Relaxed structures from a DFT study of interstitial Ag at the Lomer edge dislocation in Si (Fd-3m)

They can include metastable forms and reference structures, such as a clean host or a free molecule. Learned potentials proposed many of the starting structures, and made any amorphous part.

The defect in the dipole's cell (AgSi560, charge -1), relaxed in r2SCAN:
561
Lattice="19.118 -19.3038 -1.9265 19.1181 19.3038 1.9234 0 0 15.3992" pbc="T T T"
Si 19.224 -17.233 -0.008
Si 21.233 -15.859 -0.008
Si 17.462 -15.765 -0.041
Si 15.889 -11.682 -0.004
Si 19.636 -11.724 -0.009
Si 23.467 -11.733 -0.008
Si 12.124 -11.557 -0.003
Si 25.443 -10.373 -0.009
Si 10.192 -10.292 -0.004
Si 14.047 -10.293 -0.005
Si 17.779 -10.318 -0.006
Si 21.555 -10.335 -0.008
Si 8.27 -6.47 -0.005
Si 12.111 -6.47 -0.005
Si 15.822 -6.308 -0.006
Si 19.524 -6.192 -0.006
Si 23.389 -6.163 -0.008
Si 27.315 -6.078 -0.033
Si 31.258 -6.037 -0.01
Si 10.191 -5.236 -0.005
Si 6.487 -5.02 -0.005
Si 13.895 -5.022 -0.006
Si 17.573 -4.813 -0.006
Si 21.387 -4.804 -0.006
Si 25.279 -4.741 -0.008
Si 33.318 -4.716 0.01
Si 29.255 -4.639 -0.034
Si 9.002 -1.242 -0.005
Si 11.384 -1.242 -0.004
Si 5.411 -0.761 -0.004
Si 14.975 -0.761 -0.005
Si 1.539 -0.7 -0.003
Si 18.845 -0.705 -0.005
Si 22.717 -0.663 -0.004
Si 35.897 -0.654 0.001
Si 31.936 -0.552 0.019
Si 26.653 -0.545 -0.004
Si 18.94 -18.587 1.92
Si 17.606 -14.453 1.919
Si 21.402 -14.489 1.919
Si 19.548 -13.083 1.919
Si 23.399 -13.132 1.919
Si 15.822 -12.997 1.92
Si 10.191 -9.01 1.92
Si 14.047 -9.008 1.92
Si 17.779 -8.982 1.92
Si 21.551 -8.947 1.919
Si 25.44 -8.941 1.917
Si 29.305 -8.927 1.917
Si 8.259 -7.745 1.921
Si 12.123 -7.745 1.92
Si 15.89 -7.621 1.92
Si 19.622 -7.559 1.919
Si 23.467 -7.563 1.919
Si 27.36 -7.495 1.913
Si 10.193 -3.99 1.92
Si 6.583 -3.719 1.92
Si 13.805 -3.721 1.919
Si 17.385 -3.456 1.919
Si 21.209 -3.432 1.919
Si 25.154 -3.337 1.917
Si 33.425 -3.298 1.939
Si 29.249 -3.185 1.871
Si 8.506 -2.475 1.92
Si 11.883 -2.478 1.919
Si 4.99 -2.094 1.922
Si 15.399 -2.095 1.919
Si 19.193 -2.049 1.92
Si 23.049 -2.018 1.921
Si 31.414 -1.986 1.86
Si 35.563 -1.983 1.943
Si 27.054 -1.902 1.914
Si 7.948 1.899 1.919
Si 12.449 1.898 1.92
Si 3.955 2.03 1.918
Si 16.449 2.026 1.92
Si 20.305 2.06 1.92
Si 24.1 2.104 1.923
Si 34.636 2.197 1.876
Si 31.003 2.41 1.942
Si 27.587 2.527 1.887
Si 10.197 3.114 1.919
Si 6.055 3.348 1.919
Si 14.343 3.346 1.921
Si 18.288 3.443 1.92
Si 22.114 3.466 1.92
Si 32.919 3.693 1.929
Si 25.668 3.757 1.902
Si 29.339 3.969 1.923
Si 8.256 7.484 1.919
Si 12.129 7.487 1.92
Si 16.033 7.577 1.92
Si 19.872 7.572 1.92
Si 23.604 7.635 1.918
Si 27.38 7.745 1.921
Si 10.191 8.928 1.919
Si 14.054 8.941 1.92
Si 17.949 8.967 1.921
Si 21.716 8.996 1.92
Si 25.456 9.011 1.92
Si 23.676 12.998 1.919
Si 19.965 13.122 1.921
Si 16.095 13.156 1.926
Si 18.102 14.514 1.926
Si 21.924 14.493 1.92
Si 19.225 -17.232 3.847
Si 21.234 -15.857 3.847
Si 15.89 -11.682 3.844
Si 19.637 -11.723 3.847
Si 23.468 -11.732 3.844
Si 12.124 -11.557 3.843
Si 25.443 -10.372 3.844
Si 10.192 -10.292 3.845
Si 14.047 -10.293 3.844
Si 17.779 -10.318 3.845
Si 21.556 -10.334 3.845
Si 8.269 -6.47 3.845
Si 12.111 -6.47 3.845
Si 15.823 -6.308 3.845
Si 19.526 -6.192 3.844
Si 23.393 -6.161 3.844
Si 27.336 -6.056 3.843
Si 31.254 -6.038 3.844
Si 10.191 -5.236 3.845
Si 6.487 -5.019 3.845
Si 13.895 -5.021 3.845
Si 17.574 -4.813 3.844
Si 21.389 -4.804 3.844
Si 25.283 -4.737 3.844
Si 33.313 -4.725 3.844
Si 29.282 -4.597 3.843
Si 9.012 -1.244 3.845
Si 11.391 -1.246 3.845
Si 30.22 -1.203 3.844
Si 5.44 -0.764 3.846
Si 14.975 -0.761 3.844
Si 1.611 -0.702 3.846
Si 18.846 -0.704 3.844
Si 22.719 -0.659 3.844
Si 36.023 -0.618 3.843
Si 26.687 -0.534 3.843
Ag 32.562 -0.47 3.848
Si 7.564 0.549 3.845
Si 12.842 0.548 3.845
Si 3.648 0.676 3.846
Si 16.782 0.672 3.845
Si 20.655 0.716 3.844
Si 24.536 0.765 3.844
Si 34.42 0.997 3.843
Si 30.388 1.176 3.843
Si 28.023 1.353 3.843
Si 10.196 4.575 3.845
Si 6.175 4.745 3.845
Si 14.217 4.745 3.845
Si 18.108 4.814 3.845
Si 21.923 4.824 3.845
Si 25.597 5.036 3.844
Si 33.012 5.012 3.843
Si 29.317 5.224 3.844
Si 8.234 6.038 3.845
Si 12.156 6.04 3.845
Si 16.107 6.174 3.845
Si 19.972 6.204 3.845
Si 23.672 6.323 3.844
Si 27.397 6.465 3.844
Si 31.233 6.468 3.843
Si 21.714 10.332 3.844
Si 25.453 10.296 3.844
Si 14.051 10.377 3.845
Si 17.946 10.36 3.846
Si 16.027 11.749 3.848
Si 23.609 11.686 3.844
Si 12.122 11.823 3.843
Si 19.87 11.754 3.846
Si 18.279 15.892 3.848
Si 22.117 15.85 3.844
Si 20.313 17.263 3.849
Si 17.462 -15.764 3.88
Si 33.426 -3.299 5.748
Si 35.563 -1.983 5.743
Si 31.003 2.41 5.745
Si 18.848 -18.582 5.765
Si 21.403 -14.488 5.773
Si 17.619 -14.438 5.799
Si 19.558 -13.073 5.785
Si 23.399 -13.132 5.771
Si 15.819 -12.999 5.766
Si 10.191 -9.011 5.769
Si 14.046 -9.008 5.769
Si 17.778 -8.982 5.77
Si 21.551 -8.947 5.771
Si 25.44 -8.94 5.77
Si 29.305 -8.927 5.77
Si 8.259 -7.745 5.77
Si 12.122 -7.745 5.77
Si 15.889 -7.62 5.77
Si 19.622 -7.559 5.769
Si 23.467 -7.563 5.769
Si 27.36 -7.495 5.774
Si 10.193 -3.99 5.77
Si 6.583 -3.719 5.771
Si 13.805 -3.72 5.77
Si 17.385 -3.455 5.769
Si 21.209 -3.432 5.769
Si 25.155 -3.336 5.769
Si 29.25 -3.184 5.815
Si 8.506 -2.475 5.769
Si 11.883 -2.478 5.772
Si 4.99 -2.094 5.77
Si 15.399 -2.095 5.769
Si 19.193 -2.049 5.769
Si 23.049 -2.017 5.767
Si 31.416 -1.987 5.828
Si 27.054 -1.901 5.773
Si 7.948 1.899 5.771
Si 12.449 1.898 5.77
Si 3.956 2.03 5.773
Si 16.448 2.026 5.769
Si 20.304 2.06 5.769
Si 24.1 2.104 5.766
Si 34.636 2.197 5.81
Si 27.587 2.526 5.799
Si 10.197 3.114 5.771
Si 6.055 3.349 5.772
Si 14.343 3.346 5.77
Si 18.288 3.443 5.77
Si 22.114 3.466 5.769
Si 32.919 3.693 5.758
Si 25.669 3.756 5.786
Si 29.339 3.969 5.764
Si 8.256 7.485 5.77
Si 12.128 7.488 5.77
Si 16.033 7.577 5.77
Si 19.872 7.572 5.77
Si 23.604 7.635 5.77
Si 27.38 7.745 5.767
Si 10.19 8.929 5.77
Si 14.053 8.942 5.77
Si 17.949 8.967 5.77
Si 21.716 8.996 5.769
Si 25.456 9.011 5.768
Si 23.675 13 5.769
Si 19.964 13.123 5.77
Si 16.095 13.159 5.77
Si 18.102 14.516 5.77
Si 21.923 14.495 5.769
Si 19.195 -17.245 7.694
Si 21.212 -15.864 7.693
Si 17.39 -15.831 7.694
Si 15.885 -11.682 7.691
Si 19.639 -11.717 7.706
Si 23.467 -11.732 7.696
Si 12.124 -11.554 7.695
Si 25.443 -10.372 7.696
Si 10.191 -10.29 7.695
Si 14.046 -10.29 7.696
Si 17.777 -10.319 7.694
Si 21.558 -10.33 7.7
Si 8.27 -6.47 7.695
Si 12.111 -6.47 7.694
Si 15.822 -6.307 7.694
Si 19.524 -6.191 7.694
Si 23.391 -6.16 7.694
Si 27.315 -6.077 7.719
Si 31.259 -6.036 7.697
Si 10.19 -5.236 7.695
Si 6.487 -5.02 7.695
Si 13.894 -5.021 7.695
Si 17.573 -4.812 7.694
Si 21.387 -4.803 7.694
Si 25.28 -4.739 7.694
Si 33.318 -4.717 7.677
Si 29.256 -4.637 7.72
Si 9.002 -1.242 7.695
Si 11.384 -1.242 7.695
Si 5.411 -0.761 7.696
Si 14.974 -0.761 7.694
Si 1.539 -0.7 7.694
Si 18.845 -0.705 7.694
Si 22.717 -0.663 7.692
Si 35.897 -0.654 7.685
Si 31.937 -0.552 7.668
Si 26.653 -0.545 7.692
Si 7.547 0.548 7.695
Si 12.84 0.547 7.695
Si 3.606 0.674 7.695
Si 16.782 0.672 7.694
Si 20.654 0.715 7.693
Si 24.524 0.773 7.693
Si 34.099 0.788 7.668
Si 28.105 1.249 7.692
Si 30.487 1.24 7.698
Si 10.195 4.576 7.696
Si 6.175 4.745 7.697
Si 14.217 4.745 7.695
Si 18.108 4.814 7.695
Si 21.922 4.824 7.694
Si 25.588 5.048 7.707
Si 33.005 5.011 7.679
Si 29.32 5.231 7.684
Si 8.234 6.039 7.696
Si 12.155 6.04 7.695
Si 16.107 6.174 7.695
Si 19.97 6.204 7.695
Si 23.664 6.331 7.702
Si 27.396 6.467 7.69
Si 31.234 6.476 7.694
Si 21.715 10.332 7.694
Si 25.453 10.296 7.693
Si 14.051 10.377 7.695
Si 17.945 10.361 7.694
Si 16.027 11.749 7.692
Si 23.61 11.685 7.693
Si 12.122 11.823 7.697
Si 19.87 11.754 7.693
Si 18.279 15.893 7.691
Si 22.117 15.85 7.696
Si 20.314 17.263 7.69
Si 18.841 -18.588 9.619
Si 17.578 -14.479 9.619
Si 21.39 -14.496 9.617
Si 19.531 -13.1 9.618
Si 23.39 -13.139 9.616
Si 15.82 -12.992 9.619
Si 10.19 -9.009 9.62
Si 14.046 -9.005 9.62
Si 17.775 -8.983 9.62
Si 21.555 -8.939 9.619
Si 25.434 -8.95 9.629
Si 29.308 -8.927 9.62
Si 8.259 -7.744 9.62
Si 12.122 -7.744 9.62
Si 15.889 -7.618 9.62
Si 19.62 -7.56 9.619
Si 23.47 -7.56 9.62
Si 27.352 -7.508 9.633
Si 10.191 -3.99 9.62
Si 6.58 -3.719 9.62
Si 13.802 -3.719 9.62
Si 17.385 -3.456 9.619
Si 21.211 -3.432 9.619
Si 25.158 -3.339 9.618
Si 33.452 -3.334 9.613
Si 29.299 -3.126 9.611
Si 8.502 -2.475 9.62
Si 11.88 -2.476 9.62
Si 4.983 -2.095 9.62
Si 15.398 -2.095 9.619
Si 19.194 -2.049 9.619
Si 23.052 -2.016 9.618
Si 35.559 -2.008 9.612
Si 27.053 -1.893 9.617
Si 31.558 -1.889 9.609
Si 7.939 1.898 9.62
Si 12.448 1.898 9.62
Si 3.937 2.026 9.621
Si 16.448 2.026 9.619
Si 20.305 2.059 9.619
Si 24.099 2.104 9.619
Si 34.518 2.103 9.609
Si 27.618 2.484 9.617
Si 30.998 2.475 9.617
Si 10.193 3.113 9.62
Si 6.044 3.345 9.62
Si 14.342 3.346 9.62
Si 18.288 3.442 9.619
Si 22.113 3.468 9.62
Si 25.695 3.729 9.619
Si 32.919 3.724 9.614
Si 29.312 3.994 9.616
Si 8.256 7.485 9.622
Si 12.129 7.488 9.621
Si 16.033 7.577 9.62
Si 19.871 7.573 9.619
Si 23.6 7.64 9.625
Si 27.381 7.745 9.615
Si 10.191 8.928 9.621
Si 14.054 8.941 9.62
Si 17.948 8.968 9.619
Si 21.712 9 9.622
Si 25.456 9.011 9.617
Si 23.677 12.997 9.619
Si 19.964 13.123 9.617
Si 16.095 13.156 9.615
Si 18.101 14.515 9.613
Si 21.924 14.492 9.619
Si 19.195 -17.244 11.544
Si 21.213 -15.864 11.543
Si 17.39 -15.831 11.543
Si 15.885 -11.683 11.548
Si 19.638 -11.719 11.531
Si 23.46 -11.741 11.541
Si 12.124 -11.554 11.543
Si 25.434 -10.388 11.542
Si 10.191 -10.29 11.544
Si 14.046 -10.29 11.543
Si 17.776 -10.32 11.544
Si 21.556 -10.332 11.537
Si 8.269 -6.47 11.546
Si 12.111 -6.47 11.545
Si 15.822 -6.306 11.545
Si 19.525 -6.191 11.543
Si 23.394 -6.16 11.544
Si 27.341 -6.042 11.543
Si 31.267 -6.031 11.543
Si 10.19 -5.236 11.545
Si 6.487 -5.02 11.545
Si 13.894 -5.02 11.545
Si 17.574 -4.812 11.544
Si 21.39 -4.803 11.543
Si 25.284 -4.736 11.544
Si 33.327 -4.73 11.543
Si 29.301 -4.571 11.543
Si 9 -1.242 11.544
Si 11.382 -1.242 11.545
Si 5.407 -0.762 11.545
Si 14.974 -0.761 11.544
Si 1.534 -0.704 11.545
Si 18.846 -0.705 11.544
Si 22.719 -0.663 11.544
Si 35.893 -0.661 11.543
Si 26.661 -0.543 11.543
Si 31.951 -0.547 11.543
Si 7.543 0.547 11.545
Si 12.84 0.547 11.544
Si 3.6 0.672 11.545
Si 16.782 0.672 11.544
Si 20.655 0.716 11.544
Si 24.527 0.77 11.544
Si 34.089 0.777 11.543
Si 30.498 1.246 11.543
Si 28.115 1.251 11.543
Si 10.193 4.574 11.544
Si 6.168 4.742 11.544
Si 14.217 4.744 11.545
Si 18.109 4.813 11.544
Si 21.922 4.825 11.544
Si 25.602 5.03 11.543
Si 33.012 5.022 11.543
Si 29.31 5.238 11.543
Si 8.23 6.035 11.544
Si 12.155 6.038 11.544
Si 16.108 6.173 11.544
Si 19.97 6.205 11.544
Si 23.674 6.319 11.543
Si 27.39 6.474 11.543
Si 31.23 6.474 11.543
Si 21.711 10.337 11.543
Si 25.455 10.295 11.544
Si 14.053 10.374 11.547
Si 17.946 10.36 11.544
Si 16.028 11.749 11.542
Si 23.611 11.684 11.544
Si 12.128 11.823 11.545
Si 19.867 11.758 11.543
Si 22.112 15.849 11.544
Si 18.282 15.88 11.542
Si 20.304 17.258 11.542
Si 17.618 -14.439 13.439
Si 18.848 -18.582 13.472
Si 21.401 -14.491 13.466
Si 19.557 -13.074 13.452
Si 23.396 -13.137 13.467
Si 15.819 -12.999 13.473
Si 10.191 -9.011 13.47
Si 14.046 -9.008 13.47
Si 17.778 -8.982 13.469
Si 25.433 -8.951 13.457
Si 21.549 -8.948 13.465
Si 29.307 -8.927 13.466
Si 8.259 -7.745 13.47
Si 12.122 -7.745 13.469
Si 15.889 -7.621 13.469
Si 19.621 -7.559 13.468
Si 23.465 -7.566 13.466
Si 27.351 -7.509 13.453
Si 10.191 -3.99 13.47
Si 6.58 -3.718 13.47
Si 13.802 -3.719 13.469
Si 17.385 -3.456 13.469
Si 21.211 -3.432 13.469
Si 25.158 -3.339 13.469
Si 33.452 -3.334 13.474
Si 29.299 -3.126 13.476
Si 8.502 -2.475 13.47
Si 11.88 -2.476 13.47
Si 4.983 -2.095 13.471
Si 15.398 -2.095 13.469
Si 19.194 -2.049 13.469
Si 23.052 -2.017 13.469
Si 35.558 -2.008 13.474
Si 27.053 -1.893 13.47
Si 31.558 -1.889 13.478
Si 7.939 1.898 13.469
Si 12.448 1.898 13.469
Si 3.937 2.025 13.469
Si 16.448 2.026 13.469
Si 20.305 2.059 13.469
Si 24.099 2.105 13.469
Si 34.518 2.103 13.476
Si 27.618 2.484 13.468
Si 30.998 2.476 13.469
Si 10.193 3.113 13.469
Si 6.043 3.345 13.469
Si 14.342 3.346 13.47
Si 18.288 3.442 13.469
Si 22.113 3.468 13.469
Si 25.695 3.729 13.467
Si 32.919 3.724 13.472
Si 29.312 3.994 13.47
Si 8.256 7.482 13.469
Si 12.13 7.485 13.469
Si 16.035 7.575 13.469
Si 19.871 7.573 13.469
Si 23.6 7.64 13.462
Si 27.381 7.745 13.472
Si 10.192 8.926 13.469
Si 14.057 8.938 13.469
Si 17.948 8.968 13.47
Si 21.712 9 13.465
Si 25.456 9.01 13.47
Si 23.676 12.998 13.468
Si 16.101 13.148 13.47
Si 19.966 13.121 13.47
Si 18.103 14.512 13.47
Si 21.923 14.493 13.469
Si 7.547 0.548 15.395
Si 12.841 0.547 15.394
Si 3.606 0.674 15.396
Si 16.782 0.672 15.394
Si 20.654 0.715 15.394
Si 24.523 0.773 15.394
Si 34.099 0.788 15.418
Si 28.105 1.25 15.394
Si 30.487 1.241 15.388
Si 10.196 4.575 15.394
Si 6.174 4.744 15.393
Si 14.217 4.744 15.395
Si 18.108 4.813 15.394
Si 21.922 4.824 15.394
Si 25.588 5.049 15.379
Si 33.004 5.011 15.407
Si 29.32 5.231 15.402
Si 8.234 6.037 15.393
Si 12.156 6.038 15.394
Si 16.108 6.173 15.395
Si 19.971 6.204 15.394
Si 23.663 6.332 15.385
Si 27.396 6.467 15.397
Si 31.234 6.476 15.392
Si 21.714 10.332 15.394
Si 25.453 10.296 15.394
Si 14.054 10.374 15.392
Si 17.946 10.36 15.396
Si 16.028 11.749 15.398
Si 23.61 11.685 15.393
Si 12.128 11.822 15.394
Si 19.87 11.754 15.395
Si 22.112 15.849 15.395
Si 18.281 15.88 15.397
Si 20.303 17.258 15.396
